crystal  case  method  remark  result
amorphous oxide of Ga and Zn in the atomic ratio 1:1  O atom (neighbours Ga at 1.94 Å (which has 4 O), Zn at 2.01 Å (4 O), Zn at 2.04 Å (4 O), Ga at 2.14 Å (4 O); 2.61 Å from the defect) at an O vacancy (charge 0; the missing O was bonded to 3 Ga; nearest metals Ga at 1.6 Å, Ga at 1.7 Å, Ga at 2.4 Å, Zn at 3.0 Å and Zn at 3.4 Å)  r2SCAN ΔSCF  not checked against measurements; a learned potential made the glass  core-level O 1s binding-energy shift (relative to its element's mean in the defect-free film) 0.43 eV
acetic acid adsorbed on α-cristobalite SiO2(101) with 4.9 NH2 per nm²  undissociated, 0.61 molecules/nm²  rev-vdW-DF2//r2SCAN+rVV10  not checked against measurements; the surface is metastable, as it has a lower form  adsorption energy (negative if bound) -0.73 eV
the aqueous cleavage of the Si-O bond of Si(CH3)2(OH)-OSi(OH)3 (a cluster model of a low-k organosilicate) by F⁻  3 further explicit waters, etchant at 1 mol/L, associative path  LC-ωPBE-D3(BJ)/SMD//B3LYP-D4  this method missed its lab check  Gibbs energy barrier at 25 °C (largest rise from the reactants or any minimum reached first) 83.4 kJ/mol; log10 of the Eyring rate per bond in s⁻¹ (25 °C, 1 mol/L of etchant) -1.8
C interstitial near the SiO$_{2}$/4H-SiC(1$\bar{1}$00) interface  1.2 Å from interface 2 on the a-SiO$_{2}$ side, q = +2: 1 C + 3 Si neighbours, q = -2: 4 Si neighbours  HSE06  one site in one model; includes a wider rearrangement of the stack; the defect moves or rebonds away from this site; not converged with the cell's size; this method missed its lab check  transition level above valence band of 4H-SiC (+1/0) 1.26 eV; transition level below conduction band of 4H-SiC (+1/0) 1.88 eV; transition level above valence band of amorphous SiO2 (+1/0) 3.76 eV; transition level below conduction band of amorphous SiO2 (+1/0) 3.72 eV; transition level above valence band of 4H-SiC (0/-1) 1.76 eV; transition level below conduction band of 4H-SiC (0/-1) 1.37 eV